formula, system, functional, remark, result
bare rutile SnO2(110), "ordered monolayer of the amine C18H39N (R-NH2 → RNH2*, R = octadecyl), 3.11 molecules per nm², 2 per cell", r2SCAN+rVV10 on rev-vdW-DF2 geometries, this kind of calculation missed its lab check; sensitive to the slab's thickness; such changes were mostly too negative, "vacuum level shift ΔE_vac on coating, excluding band bending -2.48 eV"
clean (110) facet of NiAl, "ordered monolayer of the carboxylic acid C13H10O2 (R-COOH → RCOO* + ½ H2, R = biphenyl-4-yl), molecules packed at 3.46 per nm², 2 to a cell", BEEF-vdW on rev-vdW-DF2 geometries, this kind of calculation missed its lab check; such changes were mostly too negative, work-function modification Δϕ due to the coating -1.69 eV
bare wurtzite ZnO(10-10), "ordered monolayer of the carboxylic acid C13H26O2 (R-COOH → RCOO* + H*, R = dodecyl, H* on a surface anion), molecules packed at 3.98 per nm², 2 to a cell", r2SCAN+rVV10 on rev-vdW-DF2 geometries, this kind of calculation missed its lab check; such changes were mostly too negative, "vacuum level shift ΔE_vac on coating, excluding band bending -0.58 eV"
adsorbate-free Pd(111) surface, "ordered monolayer of the phosphonic acid C4H11O3P (R-PO(OH)2 → RPO3H* + ½ H2, R = butyl), molecules packed at 3.81 per nm², 1 to a cell", BEEF-vdW on rev-vdW-DF2 geometries, this kind of calculation missed its lab check; r2SCAN+rVV10's magnetism here may be an artefact; such changes were mostly too negative, work-function modification Δϕ due to the coating -0.99 eV
diamond(111) with each outermost C atom bearing one H, "ordered monolayer of the alkyne C10H18 (C-H* + R-C≡CH → C-CH=CHR*, R = octyl), molecules packed at 3.65 per nm², 1 to a cell", rev-vdW-DF2, this kind of calculation missed its lab check; such changes were mostly too negative, "vacuum level shift ΔE_vac on coating, excluding band bending -0.44 eV"
adsorbate-free Ir(111) surface, "ordered monolayer of the phosphonic acid C11H25O4P (R-PO(OH)2 → RPO3H* + ½ H2, R = 11-hydroxyundecyl), molecules packed at 4.49 per nm², 2 to a cell", r2SCAN+rVV10 on rev-vdW-DF2 geometries, this kind of calculation missed its lab check; such changes were mostly too negative, work-function modification Δϕ due to the coating -3.04 eV
adsorbate-free Ta(110) surface, "ordered monolayer of the alcohol C12H26O (R-OH → RO* + ½ H2, R = dodecyl), molecules packed at 5.21 per nm², 2 to a cell", rev-vdW-DF2, this kind of calculation missed its lab check; such changes were mostly too negative, work-function modification Δϕ due to the coating -2.54 eV
bare ZrN(100), "ordered monolayer of the amine C8H19N (R-NH2 → RNH2*, R = octyl), 4.77 molecules per nm², 1 per cell", r2SCAN+rVV10 on rev-vdW-DF2 geometries, this kind of calculation missed its lab check; such changes were mostly too negative, work-function modification Δϕ due to the coating -1.37 eV